| Crystal | Space group | Case | Theory | Result |
|---|---|---|---|---|
| Ir2Si | Pnma | (001) surface, 15.3 Å film | r2SCAN | nearest-neighbor distance averaged over all atoms 2.414 Å; slab thickness between the outermost nuclei 13.86 Å; shortest interatomic distance 2.348 Å |
| Mo2SeTe3 | P2/m | sheet, 2 layers | r2SCAN+rVV10 | nearest-neighbor distance averaged over all atoms 2.626 Å; thickness d from the bottommost to the topmost atom 10.82 Å; mean layer spacing 7.111 Å |